Calculations on AcI2 (I4/mmm) with rev-vdW-DF2 yield a net moment of 0.00 μB/atom.

With r2SCAN meta-GGA, we obtain for Zr2TiO3 (P-62m) a net moment of 0.00 μB/atom.

Calculations on Zr5Al3 (I4/mcm) with DFT (PBEsol) (remark: the magnetic order is undecided) yield a net moment of 0.04 μB/atom.

Calculations on Mg3BiN (Pm-3m) with r2SCAN+rVV10 yield a net moment of 0.00 μB/atom.